{"compound": "MgRh5Zn4", "space_group": "P4/mmm", "system": "(110) surface, 4.2 Å film", "method": "HISS", "remark": "doubtful: it includes the strain energy of another functional's geometry", "surface energy [J/m²]": 1.8}
{"compound": "MgVN2", "space_group": "R-3m", "system": "(11-20) surface, 8.7 Å film", "method": "SCAN+rVV10", "remark": "doubtful: it includes the strain energy of another functional's geometry", "surface energy [J/m²]": 2.4}
{"compound": "SrCaNi3", "space_group": "#156", "system": "(11-20) face, 8.0 Å film", "method": "WC", "remark": "doubtful: it includes the strain energy of another functional's geometry", "surface energy [J/m²]": 1.3}
{"compound": "LiLuNiGe", "space_group": "F-43m", "system": "(110) surface, 8.7 Å film", "method": "PBEsol", "surface energy [J/m²]": 1.0}